Calculated properties

Q: What does MS2 give for BeCu₂SnS₄ [C2]?
A: The m_e* is 0.19 m0.

Task: estimate the DFT (PBEsol) result for CsTl₃Cd₂Ti₂O₈ [P4̄].
Answer: m_e* 1.14 m0

Q: What does LAK give for Ca₄CuAg₃Te₄F₄ [I4̄2m]?
A: The m_e* is 0.28 m0.

Task: estimate the DFT (PBEsol) result for HfTiSe4 [Pc] (remark: doubtful: the gap is so narrow that the bands may be inverted).
Answer: m_e* 2.09 m0

Q: What does DFT (r2SCAN) give for Ba₂HgSb₂ [Cmc2₁]?
A: The m_e* is 0.11 m0.

Q: What does DFT (PBEsol) give for BaAg₂SnTeS₂Se [P1] (remark: doubtful)?
A: The m_e* is 0.39 m0.

Task: estimate the DFT (r2SCAN) result for zinc orthovanadate (Zn₃V₂O₈) [R3̄m].
Answer: m_e* 3.62 m0

Q: What does mBEEF give for CuAl₂Se₃I [Cm]?
A: The m_e* is 0.22 m0.